First-principles data

[ωB97X-D3(BJ)] initial complex of MoBr₄ with BCl₃ on the gas-phase ligand-exchange pathway to MoBr₃Cl + BBrCl₂, triplet state: d(B–Br) for the bond formed by the reaction = 3.44 angstrom, MBO of the B–Br bond that forms in the reaction = 0.03